| Formula | Symmetry | Functional | Result |
|---|---|---|---|
| HgLiB3O6 | C2/m, no. 12 | HSE06 | calculated minimum direct band gap 4.95 eV; calculated energy gap including spin-orbit interaction 4.77 eV; ρ_calc 3.50 g/cm³; E_hull (compound itself excluded from the hull) 48 meV atom⁻¹ |
| potassium tetraperoxovanadate | I-42m, no. 121 | r2SCAN+rVV10 | lowest optical phonon frequency at Γ 58 cm^-1; ω_max(Γ) with LO–TO splitting 966 cm^-1 |
| Al2Li | Fd-3m, no. 227 | r2SCAN | total magnetic moment per atom 0.00 μB per atom |
| Y2Ni2In | Cmmm | r2SCAN | ΔHf -0.54 eV per atom |
| HP-SnPdLa | - | PBE | ρ_calc 8.28 g/cm³; E_hull (compound itself excluded from the hull) -75 meV atom⁻¹; cohesive energy (E_coh) 4.64 eV per atom; D(EF) 0.28 per eV per atom |
| Ge2TeSe | Cm, no. 8 | r2SCAN | ρ_calc 5.64 g/cm³; cohesive energy (E_coh) 3.23 eV per atom |
| FeTbN2 | P4/mmm, no. 123 | PBEsol, harmonic | lowest Γ-point optical phonon frequency (PBEsol, negative if imaginary) 159 cm^-1; PBEsol maximum zone-center phonon frequency without the nonanalytic term 651 cm^-1; lowest cell-doubling zone-boundary phonon frequency from PBEsol (imaginary frequencies given as negative) 64 cm^-1; PBEsol frequency of the most unstable phonon mode (negative, or 0 if no mode is unstable) 0 cm^-1; maximum phonon frequency (PBEsol) 843 cm^-1; average phonon frequency (PBEsol) 338 cm^-1 |
| TlSbB2O6 | R-3, no. 148 | PBEsol | mean atomic volume 13.3 Å^3/atom |
| CuBaP | I41md, no. 109 | r2SCAN+rVV10 | ΔHf -0.85 eV per atom |
| HfTl2F6 | Fm-3m, no. 225 | r2SCAN | ΔHf -3.11 eV per atom |
| AlAcS3 | P63/mmc, no. 194 | r2SCAN | mean atomic volume 20.9 Å^3/atom |
| Nb2LiNaO6 | R3, no. 146 | PBE0 | ΔHf -2.63 eV per atom |
| SnIn2MgP4 | I-42m, no. 121 | HSE06 | calculated electronic band gap 1.81 eV |
| SnGaZnNi3 | P-6m2, no. 187 | r2SCAN | ΔHf -0.26 eV per atom |
| BaCo2GeAs | I4mm | r2SCAN | mean atomic volume 19.9 Å^3/atom |
| gallium vanadate | I-4, no. 82 | HSE06 | calculated electronic band gap 5.02 eV |
| Rb3GeS3 | C2/m, no. 12 | the Bethe-Salpeter equation (on r2SCAN's bands) | BSE-calculated electron–hole binding energy of the lowest-lying spin-singlet exciton 0.791 eV; energy separation from S1 to the first bright excitonic state 0.000 meV; splitting between the lowest singlet and the first non-dark singlet 0.000 meV; total oscillator strength of the lowest bright exciton 0.55 per nm³; lowest bright exciton oscillator strength for optimally polarised light 1.7 per nm³; energy of the lowest singlet exciton relative to the lowest triplet 357.1 meV |
| LiSi2BO6 | P21, no. 4 | r2SCAN | ΔHf -2.81 eV per atom |
| Ni3Cs2Se4 | Fmmm, no. 69 | r2SCAN | electronic part of the relative permittivity (εel) 7.04 |
| 1T-zirconium disulfide | - | derived from G0W0@r2SCAN (with r2SCAN's spin-orbit coupling added) | calculated abs(Eg(G0W0+SOC) − 0.8 eV) 1.36 eV |
| Ru2ThSi2 | I4/mmm, no. 139 | phonons alone in PBEsol, at 300 K | electron MFP at room temperature 7.9 nm |
| SiSeS | I212121, no. 24 | r2SCAN | static dielectric constant κ 7.5 |
| Ca3N2H4 | R-3m, no. 166 | r2SCAN+rVV10 | ΔHf -0.84 eV per atom |
| BiPb3Pt | P42/mnm, no. 136 | r2SCAN+rVV10 | total magnetic moment per atom 0.00 μB per atom |
| Cu2Mg2Ca | I4/mmm, no. 139 | PBEsol | electron-phonon resistivity at 300 K 6.5 uOhm cm |
| La2NBr3 | C2/c, no. 15 | r2SCAN | ρ_calc 5.30 g/cm³; E_hull (compound itself excluded from the hull) 21 meV atom⁻¹; cohesive energy (E_coh) 4.99 eV per atom |
| GaO | Cmc21 | r2SCAN+rVV10 | ρ_calc 4.67 g/cm³; E_hull (compound itself excluded from the hull) 21 meV atom⁻¹; cohesive energy (E_coh) 4.71 eV per atom |
| ReLi5N4 | Pmmn, no. 59 | HSE06 | calculated electronic band gap 4.08 eV |
| Sc2O2S | P63/mmc | HSE06 | calculated electronic band gap 3.20 eV |
| Bi2Ge2Sb2Se3 | P-3m1 | r2SCAN+D4 | mean atomic volume 29.5 Å^3/atom |
| CaPbBr4 | Pnc2 | rev-vdW-DF2 | ΔHf -1.49 eV per atom |
| Pt2CsGe2 | I4/mmm, no. 139 | r2SCAN+rVV10 | mean atomic volume 24.4 Å^3/atom |